compound & system & functional & remark & result \\
\hline
amorphous InGaZnO4 of low density (5.24 g/cm³) & H atom (neighbours Ga at 1.62 Å (which has 3 O), Zn at 1.77 Å (4 O); nearest O at 2.50 and 2.60 Å) at interstitial H (charge -1; as H on metal; nearest metals Ga at 1.6 Å, Zn at 1.8 Å, Ga at 3.0 Å, Zn at 3.2 Å and Ga at 3.3 Å) & r²SCAN & such values missed their lab check, which had only other elements; a learned potential made the glass; usually not the lowest form at this charge & ²H quadrupolar coupling constant (C_Q) 0.069 MHz; quadrupolar asymmetry parameter η_Q 0.39 \\
a-SiO2 slab with 4.1 surface OH per nm² & reaction O-H* + ZrCp(NMe2)3 → O-Zr(NMe2)3* + CpH (ZrCp(NMe2)3 = (cyclopentadienyl)tris(dimethylamido)zirconium), 1.45 nm² surface unit cell, gas-phase pressure of 10 Pa & transition-state theory on rev-vdW-DF2//r2SCAN+rVV10 & this method missed its lab check on sticking probabilities; a lower path may exist; includes a surface proton's move; one patch of a glass that a learned potential made; the saddle may be that of another motion; the slab has a lower form; with estimated vibrations & common logarithm of the net per-site reaction rate in s⁻¹ at 150 °C, competition from other reactions ignored -10.5; common logarithm of the net per-site reaction rate in s⁻¹ at 250 °C, competition from other reactions ignored -9.8; common logarithm of the net per-site reaction rate in s⁻¹ at 350 °C, competition from other reactions ignored -9.4; common logarithm of the net per-site reaction rate in s⁻¹ at 450 °C, competition from other reactions ignored -9.0 \\